Simulation summary

crystal	space group	method	result
Bi3MnO7	Pm	r2SCAN+U shifted to the HSE06 gap	calculated onset above band gap 0.09 eV; onset of direct absorption at 10 per μm 1.89 eV; direct absorption at 589 nm 7.4 per μm; efficiency of an ideal solar cell 0.5 μm thick by direct absorption 30.7 %
Y3FePt12	P4/mmm	DFT-r2SCAN	states at Fermi level with spin-orbit coupling 0.67 per eV per atom; cohesive energy with spin-orbit coupling 5.73 eV/atom
SrLaZn2	P4/mmm	DFT-r2SCAN	volume 27.9 Å³ per atom
Sr3Pd2Ge3	Cmcm	DFT-r2SCAN	electrons per atom (filled shells, Pd 4d) 9.4; band centre from the Fermi level (filled shells, Pd 4d) -3.23 eV; electrons per atom (filled shells, Ge 4s) 1.7; band centre from the Fermi level (filled shells, Ge 4s) -8.16 eV; electrons per atom (filled shells, Ge 4p) 3.4; band centre from the Fermi level (filled shells, Ge 4p) -1.97 eV
hohmannite (Fe2O(SO4)2·8H2O)	P-1	r2SCAN+U+rVV10	electron mass (along a) 20 m_e
IrPSe	Pbca	DFT-r2SCAN	electron mass (along c) 0.43 m_e; electron mass (along a) 0.63 m_e; electron mass (along b) 0.82 m_e
Li3Cd2RuO6	C2/m	r2SCAN shifted to the HSE06 gap	refractive index at long wavelengths 2.25; electronic permittivity 5.06; refractive index at 589 nm 2.44; birefringence at long wavelengths 0.208; birefringence at 589 nm 0.331; onset of direct absorption at 1 per μm 2.63 eV
Fr2LiEuAt6	Fm-3m	r2SCAN+rVV10	energy of formation -1.32 eV per atom
Mg5Rh6Sb	Immm	DFT-r2SCAN	elastic constant (C11) 258 GPa; elastic constant (C12) 91.1 GPa; elastic constant (C13) 73.5 GPa; elastic constant (C22) 227 GPa; elastic constant (C23) 95.0 GPa; elastic constant (C33) 252 GPa
CeHPo	P-6m2	DFT-r2SCAN	volume 23.4 Å³ per atom
BaMnGe2S6	C2/c	DFT-r2SCAN	field gradient Vzz (Ba) 9.65 ×10²¹ V/m²; field gradient's asymmetry (Ba) 0.06; quadrupole coupling size (Ba) 55.1 MHz; highest NQR line (Ba) 27.5 MHz; field gradient Vzz (Mn) -2.46 ×10²¹ V/m²; field gradient's asymmetry (Mn) 0.33
K3NaHg2F9	P-3m1	DFT-r2SCAN	mean spins with what they induce (Hg) 0.35 μB
NbMn2Al5	I4/mmm	DFT-r2SCAN	field gradient Vzz (Nb) -2.67 ×10²¹ V/m²; field gradient's asymmetry (Nb) 0.00; quadrupole coupling size (Nb) 20.6 MHz; highest NQR line (Nb) 3.44 MHz; field gradient Vzz (Mn) 4.12 ×10²¹ V/m²; field gradient's asymmetry (Mn) 0.00
GaZrF5	C2/c	r2SCAN shifted to the HSE06 gap	refractive index at 589 nm (at 3° from c) 1.62; refractive index at 589 nm (along b) 1.63; refractive index at 589 nm (nearly perpendicular to the bc plane) 1.66
Cs3Ag2CaBr9	P-3m1	r2SCAN+rVV10	nearest neighbours (Ag–Br) 2.68 Å; nearest neighbours (Ca–Br) 2.82 Å; nearest neighbours (Cs–Br) 3.84 Å
La2YBi3	P-3m1	r2SCAN+rVV10	resistivity times mean free path along worst axis 130 ×10⁻¹⁶ Ω m²